First-principles data

## GeSi5N8 (Pm), neutral Ge self-interstitial, 28-atom cell, from the pure elements
DFT (r2SCAN) results
remark: doubtful: it includes the strain energy of another functional's geometry
formation energy E_f: 6.07 eV

## Pt5InP (P4/mmm), neutral O interstitial, 28-atom cell, from the pure elements
WC results
remark: doubtful: it includes the strain energy of another functional's geometry
formation energy E_f: 1.70 eV

## Al3GaO6 (R3), neutral H interstitial, 40-atom cell, from the pure elements
SevenNet-0+D3(BJ) (machine-learned potential) results
formation energy E_f: 1.62 eV

## 2H-WS2 (P63/mmc), neutral W vacancy, 24-atom cell, S-rich
r2SCAN+D3(BJ) results
formation energy E_f: 3.67 eV

## Si3GeO8 (C2), neutral O vacancy (site 3 of 4), 48-atom cell, from the pure elements
PBE+D3 results
remark: doubtful: it includes the strain energy of another functional's geometry
formation energy E_f: 5.16 eV

## Ge3N4 (I-43d), neutral Ge interstitial, 28-atom cell, Ge-rich
DFT (LDA) results
remark: doubtful: it includes the strain energy of another functional's geometry
formation energy E_f: 6.66 eV

## MgCd3Zn4O8 (Cm), neutral Cd self-interstitial, 32-atom cell, from the pure elements
DFT (LDA) results
remark: doubtful: it includes the strain energy of another functional's geometry
formation energy E_f: 2.97 eV

## 2H-SnS2 (P-3m1), neutral S interstitial, under +1% of biaxial strain in the (0001) plane, 27-atom cell, Sn-rich
rev-vdW-DF2 results
remark: doubtful: it includes the strain energy of another functional's geometry
formation energy E_f: 2.33 eV

## Al7GaP4As4 (Pmm2), neutral As antisite on the P site (next to 4 Al), 32-atom cell, from the pure elements
DFT-PBEsol results
remark: doubtful: it includes the strain energy of another functional's geometry
formation energy E_f: 0.23 eV

## LaRu2Al2B (P4/mmm), neutral B vacancy, 24-atom cell, from the pure elements
optB88-vdW results
remark: doubtful: it includes the strain energy of another functional's geometry
formation energy E_f: 1.72 eV

## W2Mo2S5Se3 (P3m1), neutral W monovacancy (next to 6 S), 36-atom cell, from the pure elements
r2SCAN+rVV10 results
remark: doubtful: it includes the strain energy of another functional's geometry
formation energy E_f: 5.81 eV

## L12 TiRh3, neutral Rh monovacancy, 32-atom cell, Ti-rich
DFT (r2SCAN) results
formation energy E_f: 1.81 eV

## epsilon-W2C, neutral W monovacancy, 27-atom cell, W-rich
DFT-PBEsol results
formation energy E_f: 1.97 eV

## pyrite-type RuS2, neutral Ru monovacancy, 24-atom cell, Ru-rich
DFT (r2SCAN) results
formation energy E_f: 3.70 eV

## Ce (Fm-3m), neutral C interstitial, 27-atom cell, from the pure elements
PET-OMat-S (machine-learned potential) results
formation energy E_f: 0.00 eV

## Hf4CN2 (I4/mmm), neutral C monovacancy, 35-atom cell, from the pure elements
DFT (LDA) results
formation energy E_f: 2.35 eV

## KMgScN2 (P-4m2), neutral Mg monovacancy, 40-atom cell, from the pure elements
DFT-PBE results
remark: doubtful: it includes the strain energy of another functional's geometry
formation energy E_f: 4.12 eV

## InGa5As2Sb4 (P1), neutral Sb monovacancy (site 3 of 4), 24-atom cell, from the pure elements
DFT (LDA) results
remark: doubtful: it includes the strain energy of another functional's geometry
formation energy E_f: 2.54 eV

## CoNi2Si6 (Immm), neutral Ni monovacancy, 36-atom cell, from the pure elements
DFT (r2SCAN) results
remark: doubtful: it includes the strain energy of another functional's geometry
formation energy E_f: 2.83 eV

## La3Al11 (C2/m), neutral La monovacancy (site 2 of 2), 28-atom cell, La-rich
SevenNet-l3i5 (machine-learned potential) results
formation energy E_f: 3.06 eV

## Zn5SSe4 (Cm), neutral Zn vacancy (site 5 of 5), 30-atom cell, from the pure elements
DFT-PBE results
formation energy E_f: 3.15 eV

## Mg2SnGeO6 (R3), neutral Ge monovacancy, 40-atom cell, from the pure elements
DFT (LDA) results
remark: doubtful: it includes the strain energy of another functional's geometry
formation energy E_f: 11.78 eV

## WMo3Se6Te2 (P3m1), neutral W antisite on the Mo site (site 1 of 3), 36-atom cell, from the pure elements
DFT-PBE results
remark: doubtful: it includes the strain energy of another functional's geometry
formation energy E_f: 0.59 eV

## TiReSi (P-62m), neutral Si monovacancy (6-fold site), 27-atom cell, from the pure elements
DFT-PBE results
formation energy E_f: 4.25 eV

## Al3AsP2 (P3m1), neutral Al-on-P antisite (site 2 of 2), 24-atom cell, from the pure elements
AM05 results
remark: doubtful: it includes the strain energy of another functional's geometry
formation energy E_f: 4.00 eV

## NbWSe4 (P-6m2), neutral Nb antisite on the W site, 24-atom cell, from the pure elements
DFT (r2SCAN) results
remark: doubtful: it includes the strain energy of another functional's geometry
formation energy E_f: -1.12 eV

## Mg4AlSb (R-3m), neutral Sb-on-Mg antisite (10-fold site), 24-atom cell, from the pure elements
PET-MAD-S 1.6 (machine-learned potential) results
formation energy E_f: 0.55 eV

## Au2O (Pn-3m), neutral O monovacancy, 24-atom cell, Au-rich
SevenNet-0 (machine-learned potential) results
formation energy E_f: 0.48 eV

## Zr3Si3N8 (R3), neutral N self-interstitial, 28-atom cell, from the pure elements
DFT (LDA) results
remark: doubtful: it includes the strain energy of another functional's geometry
formation energy E_f: 1.71 eV

## Sc3NSe3 (P-62m), neutral Sc antisite on the Se site, 28-atom cell, from the pure elements
DFT (LDA) results
remark: doubtful: it includes the strain energy of another functional's geometry
formation energy E_f: 1.17 eV

## Mg2Sn2As3 (R3m), neutral Mg monovacancy (3-fold site), 28-atom cell, from the pure elements
DFT-PBEsol results
remark: doubtful: it includes the strain energy of another functional's geometry
formation energy E_f: 1.34 eV

## Ga4TeSe3 (P3m1), neutral Ga vacancy (site 1 of 4), 32-atom cell, from the pure elements
MACE-MPA-0 (machine-learned potential) results
remark: doubtful: it includes the strain energy of another functional's geometry
formation energy E_f: 2.06 eV